Ni<sub>7</sub>ScO<sub>12</sub> (Im-3, No. 204) / CHGNet 0.3.0 (machine-learned potential) / lowest Γ-point phonon frequency excluding acoustic modes (imaginary reported as negative) -154.2 1/cm